First-principles data

[HSE06@PBE] NbS2Cl2 in C2/m: calculated energy band gap = 2.16 eV; vs experiment: band gap = 1.89 eV (single crystal, 298 K, indirect, optical absorption)
[MACE-MPA-0 (machine-learned potential)] SrSc2ZrO6 in Pmc2_1, neutral vacancy on the scandium sublattice, supercell size: 40 atoms, reference: pure elements: defect formation energy = 10.60 eV